* bare W(100) surface, recoil ejection of W from the surface, kick 25° from the outward normal at a random open azimuth to the outermost W atom with 9 W-W bonds to the surface, 0.80 nm² cell at 0 K, single trajectory after a 13.4 eV recoil: r2SCAN molecular dynamics vertical rise Δz of W at 17.44 fs 0.58 angstrom, vertical rise Δz of W at 32.99 fs 1.05 angstrom, vertical rise Δz of W at 49.53 fs 1.51 angstrom, vertical rise Δz of W at 70 fs 2.02 angstrom, vertical rise Δz of W at 94.9 fs 2.55 angstrom, vertical rise Δz of W at 121.36 fs 3.03 angstrom